SrMg3Cd2 [P6/mmm]
functional: HSE06 hybrid DFT
remark: doubtful: it includes the strain energy of another functional's geometry
ΔEf: -0.19 eV per atom

ordered CuAlSTe0.5Se0.5 [P1, no. 1]
functional: DFT-LDA
reciprocal of the direction-averaged inverse hole effective mass: 0.388 m₀
enthalpy of mixing ΔH_mix from the Cc end members CuAlSTe and CuAlSSe: 8.365 meV/atom

As5BIn4 [R3m, no. 160]
functional: PET-OMat-S (machine-learned potential)
minimum optical phonon frequency ω_min at the Γ point (imaginary modes negative): 32.22 cm^-1

Sn3SiGe4 [Amm2]
functional: r2SCAN meta-GGA
electronic density of states near the Fermi level (within about 0.2 eV): 0.047 states/eV per atom